Formula, Case, Method, Remark, Shortest In-Mo distance from the solute [Å], Shortest In-N distance from the solute [Å], Bader charge of the indium solute [e], V_Vor(In solute) [Å³]
interfacial In in the Mo(110)/N-TiN(111) coincidence interface (N-terminated TiN), "energetically preferred site, 0.98 nm² of interface per solute atom, 14:13 surface cells matched at 0.8°, mismatch strain of 0.2% and -2.7% taken up by TiN", r2SCAN meta-GGA, "an idealized interface, with no sites tried inside the TiN", 2.75, 3.75, -0.11, 17.3